Calculated properties

amorphous SiO2 with 4.1 OH per nm², tetrakis(dimethylamido)hafnium adsorbed on a full inhibitor layer of 2,2,6,6-tetramethyl-3,5-heptanedione (enol) (bound by Hthd + OH* → C11H19O2* + H2O; 1.4 per nm²), 1.45 nm² cell / ωB97M-V//r²SCAN+rVV10 (remark: not checked against measurements; one patch of a glass that a learned potential made; the reference layer relaxed to a lower form; the slab has a lower form) / molecular adsorption energy (negative if bound) -1.02 eV
bare (110) face of molybdenum, (cyclopentadienyl)tris(dimethylamido)hafnium adsorbed, slab cell with a surface area of 1.12 nm² / optB88-vdW//r²SCAN+rVV10 (remark: not checked against measurements) / molecular adsorption energy (negative if bound) -2.88 eV
bare (110) face of tungsten, bis(cyclopentadienyl)dimethylhafnium adsorbed on a full inhibitor layer of pyridine (bound by pyridine → C5H4N* + ½ H2; 4.7 per nm²), less one molecule per cell,, slab cell with a surface area of 1.48 nm² / optB88-vdW//r²SCAN+rVV10 (remark: not checked against measurements) / molecular adsorption energy (negative if bound) -1.11 eV
bare (100) face of TiN, 1,2,4-triazole adsorbed, slab cell with a surface area of 1.16 nm² / optB88-vdW//r²SCAN+rVV10 (remark: not checked against measurements) / molecular adsorption energy (negative if bound) -1.11 eV
amorphous Al2O3 with 7.2 OH per nm², WCl5 adsorbed, 1.11 nm² cell / ωB97M-V//r²SCAN+rVV10 (remark: not checked against measurements; includes a surface proton's move; one patch of a glass that a learned potential made; the adsorbed molecule has a nearly broken bond; the slab has a lower form) / molecular adsorption energy (negative if bound) -2.35 eV
β-Si3N4(0001) with 6.0 OH and 6.0 NH per nm², acetic acid adsorbed, 1.50 nm² cell / ωB97M-V//r²SCAN+rVV10 (remark: not checked against measurements; the slab has a lower form) / molecular adsorption energy (negative if bound) -0.81 eV
bare Cu(111), tricarbonyl(trimethylenemethane)ruthenium adsorbed on a full inhibitor layer of ethanol (bound by EtOH → C2H5O* + ½ H2; 4.7 per nm²), 1.48 nm² cell / optB88-vdW//r²SCAN+rVV10 (remark: not checked against measurements) / molecular adsorption energy (negative if bound) -0.49 eV
bare (0001) face of ruthenium, tricarbonyl(trimethylenemethane)ruthenium adsorbed on a full inhibitor layer of HCOOH (bound by HCOOH → CHO2* + ½ H2; 7.6 per nm²), slab cell with a surface area of 1.57 nm² / r²SCAN+rVV10 (remark: not checked against measurements) / molecular adsorption energy (negative if bound) -0.61 eV
OH-terminated amorphous TiO2 (4.1 OH nm⁻²), tricarbonyl(trimethylenemethane)ruthenium adsorbed, slab cell with a surface area of 1.46 nm² / ωB97M-V//r²SCAN+rVV10 (remark: not checked against measurements; one patch of a glass that a learned potential made) / molecular adsorption energy (negative if bound) -0.87 eV
wurtzite CoO(0001) with 5.7 bridging OH per nm² (a model of cobalt's native oxide), MoO2Cl2 adsorbed, 1.40 nm² cell / rev-vdW-DF2//r²SCAN+rVV10 (remark: not checked against measurements; includes a rearrangement of the surface; this method nearly closes the oxide's gap) / molecular adsorption energy (negative if bound) -2.64 eV
OH-terminated amorphous HfO2 (6.7 OH nm⁻²), 1,3-dimethylimidazol-2-ylidene adsorbed, slab cell with a surface area of 1.19 nm² / HSE06-D3(BJ)//r²SCAN+rVV10 (remark: not checked against measurements; one patch of a glass that a learned potential made) / molecular adsorption energy (negative if bound) -1.81 eV
amorphous WO3 with 4.1 × 10¹⁴ OH/cm² (model of W native oxide), Mo(CO)6 adsorbed, slab cell with a surface area of 1.46 nm² / optB88-vdW//r²SCAN+rVV10 (remark: not checked against measurements; one patch of a glass that a learned potential made) / molecular adsorption energy (negative if bound) -0.72 eV
bare (0001) face of cobalt, tetrakis(dimethylamido)hafnium adsorbed on a full inhibitor layer of ethanol (bound by EtOH → C2H5O* + ½ H2; 5.4 per nm²), less one molecule per cell,, slab cell with a surface area of 1.47 nm² / r²SCAN+rVV10 (remark: not checked against measurements; the reference layer relaxed to a lower form) / molecular adsorption energy (negative if bound) -0.66 eV
amorphous MoO3 surface bearing 4.1 OH groups per square nanometer, a model of the native oxide on Mo metal, tricarbonyl(2,3-dimethylbutadiene)ruthenium adsorbed, slab cell with a surface area of 1.46 nm² / rev-vdW-DF2//r²SCAN+rVV10 (remark: not checked against measurements; an electron probably moves on adsorption; one patch of a glass that a learned potential made) / molecular adsorption energy (negative if bound) -0.79 eV
bare (111) face of platinum, dichlorobis(cyclopentadienyl)hafnium adsorbed, slab cell with a surface area of 1.07 nm² / rev-vdW-DF2//r²SCAN+rVV10 (remark: this method missed its lab check on desorption; a lower, reacted state exists; its electronic state is in doubt) / molecular adsorption energy (negative if bound) -1.19 eV
amorphous Ta2O5 with 4.7 OH per nm², MoCl5 adsorbed on a full inhibitor layer of acetylacetone (enol) (bound by Hacac + OH* → C5H7O2* + H2O; 3.1 per nm²), 1.27 nm² cell / HSE06-D3(BJ)//r²SCAN+rVV10 (remark: not checked against measurements; one patch of a glass that a learned potential made; the slab has a lower form) / molecular adsorption energy (negative if bound) -1.11 eV
AlN(0001) (3 NH2 + 1 NH3 on every four surface Al atoms) with the surface product of N-H* + MoCl5 → N-MoCl4* + HCl, H2 adsorbed, slab cell with a surface area of 1.00 nm² / r²SCAN+rVV10 (remark: not checked against measurements; the polar slab has an unscreened field; the precursor's own reaction is doubtful) / molecular adsorption energy (negative if bound) -0.01 eV